An In atom (bonded to 6 O; 3.34 Å from the defect) at interstitial H (charge -1; as H on metal; nearest metals In at 1.9 Å, In at 1.9 Å, Ga at 2.3 Å, In at 3.2 Å and Ga at 3.3 Å) in amorphous In-Ga oxide (In:Ga = 2:1) was studied in HSE06 on r2SCAN geometries (remark: such values missed their lab check, which had only other elements; a learned potential made the glass; usually not the lowest form at this charge), where its C_Q (e²qQ/h) of ¹¹⁵In equals 179 MHz.
An In atom (bonded to 6 O at 2.12 to 2.26 Å) in a-InZnO (In:Zn = 2:1) (defect-free, quenched sample 3) was studied in r2SCAN with semicore states (remark: such values missed their lab check, which had only other elements; a learned potential made the glass), where its C_Q (e²qQ/h) of ¹¹⁵In equals -58 MHz.